Computed values

Q: What does SevenNet-0 (machine-learned potential) give for MgZnO2 in Cm (biaxial ε∥ = -1%, (010) plane)?
A: The energy relative to the unstrained cell is 1.289 meV/atom and the mean in-plane stress, positive in tension is -1.657 GPa.

Q: What does PBE give for pyrite-type MgTe2 in Pa-3 (+1.5% biaxial strain in the (111) plane)?
A: The energy relative to the unstrained cell is 3.066 meV/atom and the mean in-plane stress, positive in tension is 1.078 GPa.

Q: What does MACE-MPA-0 (machine-learned potential) give for Nb3ZrO8 in I-42m (under biaxial strain of +1.5% in the (110) plane, other dimensions fixed)?
A: The energy relative to the unstrained cell is -0.729 meV/atom and the mean in-plane stress, positive in tension is 1.045 GPa.

Q: What does SevenNet-l3i5 (machine-learned potential) give for GaAl2F9 in P4/mmm (uniaxially strained by -1% along [110])?
A: The energy relative to the unstrained cell is 0.576 meV/atom and the uniaxial stress, positive in tension is -1.454 GPa.

Q: What does PBE give for La2NCl3 in Ibam (biaxial ε∥ = -0.5%, (001) plane)?
A: The energy relative to the unstrained cell is 0.354 meV/atom and the mean in-plane stress, positive in tension is -0.447 GPa.

Q: What does MACE-MPA-0 (machine-learned potential) give for TiNb3Li4 in Im-3m (biaxial ε∥ = -3%, (111) plane)?
A: The energy relative to the unstrained cell is 13.06 meV/atom and the mean in-plane stress, positive in tension is -4.842 GPa.

Q: What does PET-OMAD-S (machine-learned potential) give for Na2Au2PbGe in Cm (under biaxial strain of +4.5% in the (001) plane, other dimensions fixed)?
A: The energy relative to the unstrained cell is 28.75 meV/atom and the mean in-plane stress, positive in tension is 4.094 GPa.

Task: estimate the GFN1-xTB (tight binding) result for delta′-Ti2N in I4_1/amd (biaxial ε∥ = -1.6%, (001) plane).
Answer: energy relative to the unstrained cell 4.146 meV/atom and mean in-plane stress, positive in tension -3.874 GPa

Q: What does LCBOP (force field) give for diamond (C) (under biaxial strain of +3.6% in the (001) plane, other dimensions fixed)?
A: The energy relative to the unstrained cell is 48.77 meV/atom and the mean in-plane stress, positive in tension is 34.84 GPa.

Task: estimate the PBE result for paraelectric CsH2PO4 (biaxial ε∥ = +0.75%, (001) plane).
Answer: energy relative to the unstrained cell 0.105 meV/atom and mean in-plane stress, positive in tension 0.357 GPa

Q: What does Stillinger-Weber (force field) give for a two-dimensional (2D) nanosheet of WMoS4 (uniaxially strained in-plane by -0.75%, normal to a shortest lattice vector)?
A: The energy relative to the unstrained cell is 0.548 meV/atom and the uniaxial stress, positive in tension is -0.832 N/m.

Task: estimate the GFN1-xTB (tight binding) result for h-BN in P6_3/mmc (biaxial ε∥ = +0.75%, (0001) plane).
Answer: energy relative to the unstrained cell 3.415 meV/atom and mean in-plane stress, positive in tension 7.806 GPa